## CrB-type YGe, (100) slab, film thickness 8.5 Å
optPBE-vdW results
work function Φ: 3.94 eV

## Ta$_{4}$MoCr (P4/mmm), (110) slab, film thickness 11.2 Å
HSE03 results
work function Φ: 4.74 eV

## Pd$_{2}$In$_{3}$ (P-3m1), (11-20) slab, film thickness 6.8 Å
DFT-PBEsol results
work function Φ: 4.43 eV

## CaLa$_{2}$O$_{2}$, slab cut parallel to the (101) plane, ~12 Å thick, indexed on the ordered crystal's axes
DFT-r2SCAN results
work function Φ: 2.13 eV

## IrRhZnSn (F-43m), (110) slab, film thickness 8.8 Å
DFT-r2SCAN results
work function Φ: 4.88 eV

## Co$_{2}$AgSn$_{4}$ (R-3m), (10-11) slab, film thickness 3.6 Å
DFT-PBEsol results
work function Φ: 4.28 eV

## CuInSn$_{2}$ (P4/mmm), (110) slab, film thickness 4.5 Å
DFT-HSE06 results
work function Φ: 4.45 eV

## Ni$_{3}$Sn$_{2}$ (R-3m), (10-11) slab, film thickness 8.8 Å
DFT-HSE06 results
work function Φ: 4.41 eV

## ScV$_{2}$B$_{6}$ (P6/mmm), (10-10) slab, film thickness 18.1 Å
MVS results
work function Φ: 5.65 eV

## HfNbMn2 (P4/mmm), (110) surface, 6.5 Å film
DFT-HSE06 results
remark: doubtful
work function Φ: 4.32 eV

## WPt3 (Pmmn), (100) surface, 4.5 Å film
DFT-PBEsol results
work function Φ: 5.44 eV

## LaZnAl (C2/m), (110) surface, 7.9 Å film
DFT (LDA) results
work function Φ: 3.30 eV